DFT results

Mo$_{3}$WS$_{6}$Te$_{2}$ (P3m1), iron dopant on a molybdenum site (site 3 of 3), 8.33% Fe substitution / rVV10 (remark: doubtful: the moment doesn't fit the electron count, so bands are partly filled on this k-mesh) / total spin magnetic moment of the cell 2.105 μB / maximum site-projected spin moment 1.958 μB
Cu2InAlS4 (I-42m), Pb substituting for Cu, 1 in 8 / vdW-DF2 / ΔE$_{sub}$ 1.3 eV
TiCuGe (I4/mmm), gallium dopant on a germanium site, 1 in every 18 substituted / r2SCAN+D3(BJ) / ΔE$_{sub}$ 0.5 eV
ZnHgO$_{2}$ (I-42d), (110) surface plane, 3.5 Å thick / vdW-DF3-opt1 / IP 6.4 eV
Zn$_{3}$Cd$_{2}$Be$_{2}$S$_{7}$ (Cm), neutral zinc-on-beryllium antisite defect (site 1 of 2), supercell of 42 atoms / r2SCAN+D3(BJ) / calculated maximum bandgap in the neighbourhood of the Fermi energy 2.652 eV / calculated ε(lowest unoccupied) − ε(highest occupied) 2.652 eV
413 MAX phase AlTi$_{4}$N$_{3}$, tantalum dopant on an aluminum site, 25% Ta substitution / DFT (r2SCAN) (remark: doubtful: the moment doesn't fit the electron count, so bands are partly filled on this k-mesh) / total spin magnetic moment of the cell 0.926 μB / maximum site-projected spin moment 0.194 μB
Sn3O4 (P21/c), sheet, 1 layer / BEEF-vdW / electron affinity (EA) 2.7 eV
PdNi3 (C2/m), (010) surface, 6.4 Å film / DFT-LDA / net magnetization 0.6 μB/atom